| compound | case | functional | remark | result |
|---|---|---|---|---|
| fluorinated m-ZrO$_2$($\bar{1}$11) (18.0 F/nm²) with adsorbed SiH$_4$ | molecular adsorbate, areal density 0.75 nm⁻² | r²SCAN+rVV10 | the surface is metastable, as it has a lower form | E$_{def}$,surf 0.08 eV; deformation energy of the adsorbate 0.02 eV; interaction energy (E$_{int}$) of the distorted fragments, adsorbate and surface -0.41 eV; ΔE$_c$,nl on adsorption (nonlocal dispersion term) -0.19 eV; ΔZPE_ads 0.06 eV; highest harmonic ν̃ of the adsorbate 2274 cm-1 |
| HCl on free-standing graphene | molecular adsorbate, areal density 0.77 nm⁻² | r²SCAN+rVV10 | - | E$_{def}$,surf 0.00 eV; deformation energy of the adsorbate 0.00 eV; interaction energy (E$_{int}$) of the distorted fragments, adsorbate and surface -0.16 eV; ΔE$_c$,nl on adsorption (nonlocal dispersion term) -0.08 eV; ΔZPE_ads 0.02 eV; highest harmonic ν̃ of the adsorbate 2879 cm-1 |
| Zr(OtBu)4 adsorbed on hydroxylated α-Al2O3(0001), with 15.3 bridging OH per nm² | coverage 0.73 per nm², intact | r²SCAN+rVV10 | - | E$_{def}$,surf 0.01 eV; deformation energy of the adsorbate 0.03 eV; interaction energy (E$_{int}$) of the distorted fragments, adsorbate and surface -1.09 eV; ΔE$_c$,nl on adsorption (nonlocal dispersion term) -0.80 eV |
| CrO$_2$Cl$_2$ on unpassivated, bare Cu(111) | molecular adsorbate, areal density 1.14 nm⁻² | r²SCAN+rVV10 | - | E$_{def}$,surf 0.14 eV; deformation energy of the adsorbate 1.98 eV; interaction energy (E$_{int}$) of the distorted fragments, adsorbate and surface -5.06 eV; ΔE$_c$,nl on adsorption (nonlocal dispersion term) -0.51 eV; ΔZPE_ads -0.03 eV; highest harmonic ν̃ of the adsorbate 1059 cm-1 |